Calculated properties

With PET-OMat-S (machine-learned potential), we obtain for antimony substituting for silicon in gamma-Y<sub>2</sub>Si<sub>2</sub>O<sub>7</sub> (1 in 8) a substitution energy of 6.4 eV. With MACE-MPA-0 (machine-learned potential), we obtain for P substituting for Se (next to 4 Zn) in CdZn7S6Se2 (space group P1) (1 in 4) a substitution energy of 1.3 eV. With r²SCAN+rVV10+SOC, we obtain for Ta substituting for Sb (5-fold site) in Sb2AsS2 (space group C2/m) (1 in 12) a substitution energy of -0.7 eV. Calculations on lithium substituting for titanium in NiAs-type TiSe (1 in 18) with GGA-PBEsol yield a substitution energy of 0.3 eV. Calculations on silver substituting for germanium in cubic Bi<sub>4</sub>Ge<sub>3</sub>O<sub>12</sub> (space group I-43d) (1 in 6) with HSE (remark: doubtful: it includes the strain energy of another functional's geometry) yield a substitution energy of 9.1 eV. Calculations on calcium substituting for strontium (site 2 of 2) in orthorhombic Ba<sub>3</sub>Sr<sub>4</sub>O<sub>7</sub> (space group Immm) (1 in 8) with r²SCAN yield a substitution energy of 0.0 eV. Calculations on lutetium substituting for yttrium (site 2 of 2) in tetragonal LaY<sub>4</sub>Cu<sub>5</sub> (space group P4/mmm) (1 in 16) with r²SCAN yield a substitution energy of -0.1 eV. Calculations on molybdenum substituting for tantalum in rhombohedral TaS<sub>2</sub> (space group R-3m) (1 in 8) with GAM (remark: doubtful: it includes the strain energy of another functional's geometry) yield a substitution energy of 1.2 eV. Calculations on hafnium substituting for lanthanum in orthorhombic LaRu<sub>2</sub>AlO<sub>6</sub> (space group Pmn2<sub>1</sub>) (1 in 4) with GGA-PBEsol (remark: doubtful) yield a substitution energy of -0.2 eV. Calculations on mercury substituting for aluminum in monoclinic Ga<sub>5</sub>AlAs<sub>2</sub>Sb<sub>4</sub> (space group Pm) (1 in 4) with HSE (remark: doubtful) yield a substitution energy of 1.4 eV. With HSE, we obtain for hafnium substituting for zirconium in cubic ZrAu<sub>2</sub>Al (space group Fm-3m) (1 in 8) a substitution energy of 0.2 eV. Calculations on fluorine substituting for sulfur in triclinic K<sub>2</sub>MoO<sub>3</sub>S (space group P-1) (1 in 4) with r²SCAN yield a substitution energy of -1.4 eV. Calculations on Bi substituting for Sb in Mg3Pd4Sb (space group R-3m) (1 in 4) with r²SCAN yield a substitution energy of 0.7 eV. Calculations on platinum substituting for rhodium (8-fold site) in rhombohedral Sc<sub>3</sub>Rh<sub>4</sub>Ga (space group R-3m) (1 in 16) with r²SCAN yield a substitution energy of 0.0 eV. Calculations on rhenium substituting for magnesium in akimotoite (MgSiO<sub>3</sub>) (1 in 14) with BLYP (remark: doubtful: it includes the strain energy of another functional's geometry) yield a substitution energy of 8.3 eV. With MACE-MPA-0 (machine-learned potential), we obtain for phosphorus substituting for arsenic in triclinic Pd<sub>3</sub>As (space group P1) (1 in 8) a substitution energy of -0.3 eV. With r²SCAN, we obtain for molybdenum substituting for titanium in monoclinic TiPd<sub>2</sub>Au<sub>4</sub> (space group C2/m) (1 in 4) a substitution energy of 2.5 eV. With HSE, we obtain for cadmium substituting for gold in tetragonal Zr<sub>2</sub>AuAg (space group I4/mmm) (1 in 8) a substitution energy of 0.8 eV. With PET-MAD-S 1.6 (machine-learned potential), we obtain for tantalum substituting for titanium (5-fold site) in hexagonal Ti<sub>5</sub>P<sub>3</sub> (space group P6<sub>3</sub>/mcm) (1 in 20) a substitution energy of 0.7 eV. Calculations on cobalt substituting for palladium (next to 4 Pd and 8 V) in tetragonal V<sub>2</sub>Pd<sub>3</sub> (space group I4/mmm) (1 in 15) with MACE-MPA-0 (machine-learned potential) yield a substitution energy of 0.2 eV. Calculations on titanium substituting for hafnium in tetragonal ScHfN<sub>2</sub> (space group P4/mmm) (1 in 8) with MACE-MPA-0 (machine-learned potential) yield a substitution energy of 0.4 eV. Calculations on selenium substituting for sulfur in tetragonal Hg<sub>2</sub>ZnSTe<sub>2</sub> (space group I-4m2) (1 in 5) with HSE yield a substitution energy of -0.2 eV. Calculations on Pt substituting for Ag in Au2AgSn (space group P4/mmm) (1 in 8) with TM (remark: doubtful: it includes the strain energy of another functional's geometry) yield a substitution energy of -0.1 eV. Calculations on barium substituting for yttrium in rhombohedral YRhH<sub>6</sub> (space group R-3m) (1 in 4) with HSE (remark: doubtful: it includes the strain energy of another functional's geometry) yield a substitution energy of 2.8 eV. With vdW-DF2, we obtain for lanthanum substituting for titanium in anatase (TiO<sub>2</sub>) (1 in 10) (remark: doubtful: it relaxed to a cell whose proportions differ from the given one's by over 8%) a substitution energy of 2.1 eV. With PET-MAD-S 1.6 (machine-learned potential), we obtain for potassium substituting for barium in monoclinic Ba<sub>2</sub>SrTi<sub>3</sub>O<sub>9</sub> (space group Cm) (1 in 4) a substitution energy of 3.8 eV. Calculations on copper substituting for cobalt (next to 6 Fe and 2 Mn) in monoclinic MnFe<sub>5</sub>Co<sub>6</sub> (space group C2/m) (1 in 12) with GGA-PBEsol yield a substitution energy of 0.7 eV. Calculations on iron substituting for rhodium in hexagonal WRh<sub>3</sub> (space group P6<sub>3</sub>/mmc) (1 in 18) with GGA-PBEsol yield a substitution energy of 0.4 eV. Calculations on a substitutional silicon atom (14-fold site) in A15 Cr (1 in 32) with HSE yield a substitution energy of -0.8 eV. Calculations on I substituting for Te in Y4C2Te (space group P21/m) (1 in 4) with r²SCAN yield a substitution energy of 1.2 eV. With r²SCAN, we obtain for indium substituting for palladium in L11 PdAg (1 in 16) (remark: doubtful) a substitution energy of -1.0 eV. With GGA-PBEsol, we obtain for Sb substituting for Si (6-fold site) in Sn2GeSi3N8 (space group C2/m) (1 in 6) (remark: doubtful: the cell isn't fully relaxed) a substitution energy of 4.2 eV.